DFT results

[DFT (PBEsol)] RbAgC2 [P4/mmm]: atomic volume = 26.1 Å3/atom
[DFT (PBEsol)] Hg4SSeTe2 [P3m1]: atomic volume = 30.7 Å3/atom
[DFT (PBEsol)] Ni5Sn [Cmmm]: atomic volume = 11.7 Å3/atom
[optPBE-vdW] ordered CaIn1.5Ga0.5Te4 [Pm], ε_biax = +1.2% in the (010) plane: atomic volume = 35.3 Å3/atom
[HSE06 hybrid DFT] Y2IrSi [Amm2], +2% [001] uniaxial strain: atomic volume = 22.1 Å3/atom
[rev-vdW-DF2] SnBiO2I [I4mm]: atomic volume = 22.0 Å3/atom
[HSE06 hybrid DFT] TiNbSi2As2 [P4mm]: atomic volume = 15.7 Å3/atom
[PET-MAD-S 1.6 (machine-learned potential)] ordered Ba0.75Sr0.25GaSi [P-6m2], -2.25% [0001] uniaxial strain: atomic volume = 25.4 Å3/atom
[DFT (PBEsol)] Sc5Al2N7 [R-3m], +1% biaxial strain in the (0001) plane: atomic volume = 10.5 Å3/atom
[DFT-LDA] pyrite-type SiN2: atomic volume = 7.2 Å3/atom
[MS-B86bl] Sc3As2S [Immm], under 10 GPa pressure: atomic volume = 18.1 Å3/atom
[PET-OMAD-S (machine-learned potential)] Y2ZnSb4 [P-4m2]: atomic volume = 25.3 Å3/atom